At the PBEsol on r2SCAN geometries level, interstitial Ge in amorphous Ru50Ti50 (optimized from starting points in the largest free-volume pockets, avg. over sites) (remark: not checked against measurements; a learned potential made the glass) shows a solution energy referenced to bulk Ge of -0.77 eV and a solution energy at the saddle point of the lowest-barrier hop, relative to bulk Ge of 0.34 eV.
At the PBEsol on r2SCAN geometries level, the gold interstitial (Au(i)) in WC (tungsten carbide) (space group P-6m2) (remark: not checked against measurements; it pushes an atom of C off its site) shows a solution energy of Au relative to bulk Au of 13.17 eV.
According to DFT (r2SCAN), a substitutional silver impurity at the silicon site (AgSi) in NiSi2 (nickel disilicide) (space group Fm-3m) (Δμi ≤ 0 and vacancy E_f ≥ 0 as the only bounds on the rich limits, no limits from other compounds) (remark: not checked against measurements) has a defect formation energy of dissolved Ag, Ni-rich chemical potentials, bulk Ag reference of 0.08 eV and a defect formation energy of dissolved Ag, Si-rich chemical potentials, bulk Ag reference of 0.25 eV.
According to optB86b-vdW on r2SCAN geometries, the tin interstitial (Sn(i)) in VN (vanadium nitride) (space group P-6m2) (remark: not checked against measurements; it pushes an atom of V off its site) has a solution energy of Sn relative to bulk Sn of 15.50 eV.
At the PBEsol on r2SCAN geometries level, a substitutional indium impurity at the aluminum site (InAl) in PtAl2 (platinum dialuminide) (space group Fm-3m) (Δμi ≤ 0 and vacancy E_f ≥ 0 as the only bounds on the rich limits, no limits from other compounds) (remark: not checked against measurements) shows a defect formation energy of dissolved In, Pt-rich chemical potentials, bulk In reference of -0.41 eV and a defect formation energy of dissolved In, Al-rich chemical potentials, bulk In reference of 0.89 eV.
At the DFT (r2SCAN) level, a substitutional tin impurity at the molybdenum site (SnMo) in MoN (molybdenum mononitride) (space group Pnma) (Δμi ≤ 0 and vacancy E_f ≥ 0 as the only bounds on the rich limits, no limits from other compounds) (remark: not checked against measurements; the perfect host can distort, which makes this less sure) shows a defect formation energy of dissolved Sn, Mo-rich chemical potentials, bulk Sn reference of 4.15 eV and a defect formation energy of dissolved Sn, N-rich chemical potentials, bulk Sn reference of 3.13 eV.
At the RPBE on r2SCAN geometries level, a substitutional cadmium impurity at the titanium site (CdTi) in TiRu (space group Pm-3m) (remark: not checked against measurements; may not be converged with the cell's size) shows a Cd impurity formation energy, referenced to bulk Cd and bulk Ti of 2.01 eV.
At the DFT (r2SCAN) level, interstitial Be in amorphous TaB2 (optimized from starting points in the largest free-volume pockets, avg. over sites) (remark: not checked against measurements; a learned potential made the glass) shows a solution energy referenced to bulk Be of -0.03 eV.